First-principles data

DFT-HSE06 predicts that the (11-20) face of Al4Co3 (space group R3m, no. 160) (4.1 Å thick film) has a density of states N(E) averaged over approximately EF ± 0.2 eV of 0.220 states/eV per atom, a spin polarisation near the Fermi level of 43.25 % and a maximum local spin moment of 2.055 μ_B. HSEsol predicts that a neutral Sr vacancy in Ba2SrNBi (space group P4/mmm) (30-atom cell) (remark: doubtful) has a total spin moment per cell of 2 μ_B. N12 gives Ag2CuFr3Sb2 (space group C2/m, no. 12) an elastic Debye temperature θD of 100.1 K. DFT-r2SCAN gives the (110) face of Ag2AlTi (space group P4/mmm, no. 123) (8.4 Å thick film) a density of states N(E) averaged over approximately EF ± 0.2 eV of 0.609 states/eV per atom, a spin polarisation near the Fermi level of 31.09 % and a maximum local spin moment of 1.511 μ_B. PBE0 predicts that neutral H in an interstitial position (H_{i}) in Mg3MnN3 (space group P-3, no. 147) (42-atom simulation cell) has a calculated largest Eg near the Fermi energy of 2.042 eV, a calculated HOMO-LUMO energy gap ΔEHL of 2.042 eV, a total spin moment per cell of 1 μ_B and a maximum local spin moment of 2.296 μ_B. DFT-HSE06 predicts that a neutral Be vacancy (V_{Be}) (10-fold site) in Be17Ta2 (space group R-3m, no. 166) (38-atom simulation cell) has a density of states N(E) averaged over approximately EF ± 0.4 eV of 0.160 states/eV per atom. DFT-r2SCAN predicts that P substituting for Sb (next to 4 Al) in In2Al3As3Sb2 (space group Imm2) (1 in 10) has a ΔE_sub of -0.79 eV. DFT-HSE06 gives CoCu (space group R-3m) a net magnetic moment μ of 0.92 μ_B/atom. SevenNet-0 (machine-learned potential) gives the (100) face of Ba4Bi2O (space group I4mm, no. 107) (13.0 Å thick film) a surface energy of 0.33 J/m². r2SCAN+SOC predicts that the (0001) surface of Cs2TaBr6 (space group P-3m1) (18.8 Å film) has a surface energy of 0.05 J/m². vdW-DF gives the (001) face of CaGeO3 perovskite (space group Pnma, no. 62) (7.9 Å thick film) an ionization potential (IP) of 6.10 eV. DFT-r2SCAN predicts that a neutral Mo vacancy in TaMoS3Se (space group P-3m1) (36-atom cell) has a density of states N(E) averaged over approximately EF ± 0.4 eV of 0.360 states/eV per atom. DFT-r2SCAN gives the (001) face of C2TcU (space group Pnma, no. 62) (5.5 Å thick film) a surface energy of 2.74 J/m². DFT-r2SCAN gives a neutral Cs vacancy in Cs2Li2ThSe4 (space group C2/m) (27-atom cell, from the pure elements) a defect formation energy of 3.65 eV. DFT-r2SCAN gives the (100) face of Nb5W2 (space group I4/mmm, no. 139) (8.0 Å thick film) an avg. NN distance rNN of 2.705 Å, a distance between the top and bottom atomic planes of the slab of 6.453 Å and a minimum nearest-neighbour distance of 2.591 Å. DFT-PBEsol gives Ni6P2Sr (space group P4/mmm, no. 123) a density of states N(E) averaged over approximately EF ± 0.4 eV of 1.144 states/eV per atom, a spin polarisation near the Fermi level of -4.55 % and a maximum local spin moment of 0.122 μ_B. MACE-MPA-0 (machine-learned potential) predicts that a neutral Sr vacancy in rock-salt SrS (space group Fm-3m) (32-atom cell, S-rich) has a defect formation energy of 0.75 eV. r2SCAN+rVV10 gives the (100) face of CsK2O4Os (space group I-4m2, no. 119) (16.0 Å thick film) a maximum local spin moment of 0.493 μ_B. HSE12s gives I at the Br position (I_{Br}) in BrInO4Sb2 (space group P4/mmm, no. 123) (1/4 substitution) a calculated largest Eg near the Fermi energy of 1.853 eV and a calculated HOMO-LUMO energy gap ΔEHL of 1.853 eV. DFT-PBEsol gives Ni substituting for Hf in Hf2Si (space group I4/mcm) (6.25% Ni) a density of states N(E) averaged over approximately EF ± 0.4 eV of 0.604 states/eV per atom. HSE03 predicts that the (11-20) face of As2Ga3InN2 (space group P3m1, no. 156) (3.6 Å thick film) has a calculated direct gap Eg,dir of 2.473 eV. r2SCAN+rVV10 gives neutral antisite Mo on the Pt sublattice (Mo_{Pt}) (site 3 of 5) in FeMoPt14 (space group P4/mmm, no. 123) (vs. pure elements, 32 atoms/cell) (remark: doubtful: it includes the strain energy of another functional's geometry) a defect formation energy of -0.98 eV. DFT-r2SCAN gives Fe at the Al position (Fe_{Al}) (site 1 of 3) in Al5NiPd4 (space group P4/mmm, no. 123) (1/20 substitution) a ΔE_sub of 1.63 eV. DFT (LDA) gives Bi at the Se position (Bi_{Se}) in Ag2BaGeSe4 (space group I222, no. 23) (1/16 substitution) a calculated HOMO-LUMO energy gap ΔEHL of 0.000 eV. DFT-r2SCAN gives the (110) surface of LaYAgZn (space group P4mm) (5.1 Å film) an avg. NN distance rNN of 2.941 Å, a distance between the top and bottom atomic planes of the slab of 2.806 Å and a minimum nearest-neighbour distance of 2.870 Å. DFT-r2SCAN predicts that the (010) face of Ga2SSeTe (space group Cm, no. 8) (9.7 Å thick film) has an EA of 3.75 eV. r2SCAN+rVV10 gives Au at the Ir position (Au_{Ir}) in Ir2TaZr (space group P4/mmm, no. 123) (1/16 substitution) a ΔE_sub of 1.20 eV. DFT-r2SCAN predicts that the (010) face of Mo2TaW (space group Imm2, no. 44) (6.7 Å thick film) has a calculated electronic band gap of 0.00 eV. rev-vdW-DF2 gives the (11-20) face of AgBa2LiP2 (space group P-6m2, no. 187) (8.9 Å thick film) an EA of 2.70 eV. DFT (LDA) gives a neutral Nb vacancy (V_{Nb}) in Nb6Sn6Sr (space group P6/mmm, no. 191) (vs. pure elements, 26 atoms/cell) (remark: doubtful: it includes the strain energy of another functional's geometry) a defect formation energy of 2.40 eV. DFT-r2SCAN predicts that In at the Sb position (In_{Sb}) (site 1 of 2) in BiCa8Sb5 (space group I-4, no. 82) (1/10 substitution) has a ΔE_sub of 1.00 eV. PET-OMat-S (machine-learned potential) gives a neutral Se vacancy (V_{Se}) (site 4 of 4) in Pt2Se8SnTi (space group C2/m, no. 12) (vs. pure elements, 24 atoms/cell) (remark: doubtful: it includes the strain energy of another functional's geometry) a defect formation energy of 0.84 eV.